Simulation summary

We ran rVV10 on LuNi2Ge2 in I4/mmm (on the lattice of UNi2Ge2) and found that its density of states within about 0.4 eV of the Fermi level is 0.670 states/eV per atom.
We ran GGA-PBEsol on LiNbIrAl in No. 111 (biaxial ε_∥ = +1.6%, (100) plane) and found that its density of states within about 0.4 eV of the Fermi level is 0.272 states/eV per atom, its energy relative to the unstrained cell is 5.354 meV/atom and its mean in-plane stress, positive in tension is 3.623 GPa.
When Sr₄Hf₃RuO₁₂ in No. 123 is calculated with GGA-PBEsol, the density of states within about 0.4 eV of the Fermi level is 0.187 states/eV per atom, the spin polarisation near the Fermi level is -5.50 % and the largest spin moment on one atom is 0.985 μB.
When BaAu₄Se₃ in No. 63 is calculated with optPBE-vdW, the density of states within about 0.4 eV of the Fermi level is 0.243 states/eV per atom.
When L12 PuAl₃ (biaxial ε_∥ = +3%, (001) plane) is calculated with GGA-PBEsol, the density of states within about 0.4 eV of the Fermi level is 1.132 states/eV per atom, the highest zone-centre vibration of the computed cell is 279.8 cm⁻¹, the energy relative to the unstrained cell is 17.63 meV/atom and the mean in-plane stress, positive in tension is 4.652 GPa.
When Fe2S3 in P-31c is calculated with DFT-LDA, the density of states within about 0.4 eV of the Fermi level is 1.073 states/eV per atom and the largest spin moment on one atom is 0.002 μB.
When Fe₃Pd₂Ni in No. 74 (biaxial ε_∥ = +1.6%, (001) plane) is calculated with r²SCAN, the density of states within about 0.4 eV of the Fermi level is 0.627 states/eV per atom, the spin polarisation near the Fermi level is -58.06 %, the largest spin moment on one atom is 3.215 μB, the energy relative to the unstrained cell is 3.663 meV/atom and the mean in-plane stress, positive in tension is 2.728 GPa.
We ran HSE on HfZr₄Se₅Te₅ in No. 156 and found that its density of states within about 0.4 eV of the Fermi level is 0.154 states/eV per atom.
When AlGa₅N₅As in No. 156 (under 12 GPa pressure) is calculated with DFT-LDA, the density of states within about 0.4 eV of the Fermi level is 0.125 states/eV per atom.
We ran HSE on Zr₆CN₄O in No. 5 (biaxial ε_∥ = -3%, (001) plane) and found that its density of states within about 0.4 eV of the Fermi level is 0.240 states/eV per atom, its energy relative to the unstrained cell is 33.56 meV/atom and its mean in-plane stress, positive in tension is -15.09 GPa.
We ran GGA-PBEsol on Co₂AgS₄ in No. 227 and found that its density of states within about 0.4 eV of the Fermi level is 0.519 states/eV per atom.
When LaRu4Sb12 in Im-3 is calculated with r2SCAN+rVV10, the density of states within about 0.4 eV of the Fermi level is 0.496 states/eV per atom.
When MnBPb in P21/m (spins 90° spiral) is calculated with DFT-LDA, the density of states within about 0.4 eV of the Fermi level is 0.854 states/eV per atom, the largest spin moment on one atom is 1.839 μB and the energy relative to the parallel start is 67.97 meV per Mn atom.
When SnGe₁₁ in No. 21 (biaxial ε_∥ = -0.5%, (010) plane) is calculated with GFN1-xTB (tight binding), the density of states within about 0.4 eV of the Fermi level is 0.065 states/eV per atom, the energy relative to the unstrained cell is 0.427 meV/atom and the mean in-plane stress, positive in tension is -0.540 GPa.
We ran GAM on Sc₆Cu₄AlIn in No. 47 and found that its density of states within about 0.4 eV of the Fermi level is 0.897 states/eV per atom.
We ran mBEEF on Nb₄MoSi₃ in No. 140 and found that its density of states within about 0.4 eV of the Fermi level is 0.568 states/eV per atom.